Calculated properties

| crystal | space group | case | method | lattice constant a [Å] | mean distance from the doped site to its 6 nearest neighbours [Å] | change in volume per atom [%] |
|---|---|---|---|---|---|---|
| Ba2FeWO6 | Fm-3m | Al substituting for Fe, 1 in 4 | r²SCAN | 8.065 | 2.004 | -1.039 |